Sn incorporated on the In sublattice complexed with Li incorporated on the Zn sublattice in monoclinic indium gallium zinc oxide (InGaZnO4) (P2/m, No. 10) (row-type Ga/Zn order, net charge 0, at the In position surrounded by 6 O between 2.17 and 2.23 Å away) was studied in r²SCAN (remark: such values missed their lab check), where its initial-state O 1s core-level shift (CLS, binding-energy scale) from pristine bulk for one atom in the shell 3.1 Å from the defect center, higher in value of the shell's 2 site classes equals 0.32 eV, its initial-state O 1s core-level binding energy shift relative to the pristine crystal for an atom 3.7 Å from the defect center equals 0.41 eV and its initial-state O 1s core-level binding energy shift relative to the pristine crystal for an atom 4.0 Å from the defect center equals -0.48 eV. A H interstitial complexed with N incorporated on the O sublattice in baddeleyite-type hafnium(IV) oxide (+2 charge state, on the oxygen site with 3 hafnium neighbors between 2.04 and 2.14 Å) was studied in r²SCAN (remark: such values missed their lab check), where its initial-state ΔEB(O 1s) w.r.t. perfect crystal (one atom at r = 3.0 Å from defect center, 2nd highest value of 3 site types at this r) equals 0.41 eV, its initial-state ΔEB(O 1s), defective minus perfect crystal, for a single atom 3.0 Å from the defect centre (highest signed value of 3 site types there) equals 0.55 eV, its initial-state O 1s core-level binding energy shift relative to the pristine crystal for an atom 3.2 Å from the defect center equals 0.50 eV, its initial-state O 1s core-level binding energy shift relative to the pristine crystal for an atom 4.2 Å from the defect center equals 0.61 eV, its initial-state O 1s core-level binding energy shift relative to the pristine crystal for an atom 4.7 Å from the defect center equals 0.60 eV and its initial-state O 1s core-level binding energy shift relative to the pristine crystal for an atom 4.9 Å from the defect center equals 0.53 eV. A vacancy on the O sublattice complexed with Ge incorporated on the Ga sublattice in beta-gallium sesquioxide (C2/m, No. 12) (charge state +1, O site with 3 Ga neighbours at 1.84–1.94 Å and Ga site with 4 O neighbours at 1.84–1.87 Å) was studied in r²SCAN (remark: such values missed their lab check), where its initial-state chemical shift of the oxygen 1s binding energy, referenced to the perfect host, for the atom with the 3rd highest value among 3 distinct kinds located 2.3 Å from the centre of the defect equals 0.43 eV, its initial-state ΔEB(O 1s) w.r.t. perfect crystal (one atom at r = 2.3 Å from defect center, 2nd highest value of 3 site types at this r) equals 0.61 eV, its initial-state ΔEB(O 1s), defective minus perfect crystal, for a single atom 2.3 Å from the defect centre (highest signed value of 3 site types there) equals 0.76 eV, its initial-state O 1s core-level binding energy shift relative to the pristine crystal for an atom 2.8 Å from the defect center equals 0.48 eV, its initial-state O 1s core-level binding energy shift relative to the pristine crystal for an atom 2.9 Å from the defect center equals 0.60 eV and its oxygen 1s initial-state chemical shift in binding energy, referenced to the perfect lattice and averaged over the 2 atoms in the lower-valued of 2 distinct sets lying 3.0 Å from the centre of the defect equals 0.26 eV. Within r²SCAN, an O self-interstitial complexed with an O self-interstitial in α-quartz silicon(IV) oxide (P3221, No. 154) (charge state -2) (remark: such values missed their lab check) is found to have an initial-state O 1s core-level binding energy shift relative to the pristine crystal for an atom 2.9 Å from the defect center of -1.56 eV, an initial-state O 1s core-level binding energy shift relative to the pristine crystal for an atom 3.1 Å from the defect center of -2.99 eV, an initial-state O 1s core-level binding energy shift relative to the pristine crystal for an atom 3.3 Å from the defect center of -2.59 eV, an initial-state O 1s core-level binding energy shift relative to the pristine crystal for an atom 3.4 Å from the defect center of -2.20 eV, an initial-state chemical shift of the oxygen 1s binding energy, referenced to the perfect host, for the atom with the 3rd highest value among 3 distinct kinds located 3.5 Å from the centre of the defect of -2.32 eV and an initial-state ΔEB(O 1s) w.r.t. perfect crystal (one atom at r = 3.5 Å from defect center, 2nd highest value of 3 site types at this r) of -1.97 eV.